{"compound": "Cu2MoSe4", "space_group": "I-42m", "system": "at 600 K", "method": "r²SCAN+rVV10", "frequency at which the normalised accumulated lattice thermal conductivity for 100 nm crystallites reaches 50% [cm⁻¹]": 48, "frequency at which the normalised accumulated lattice thermal conductivity for 100 nm crystallites reaches 90% [cm⁻¹]": 99}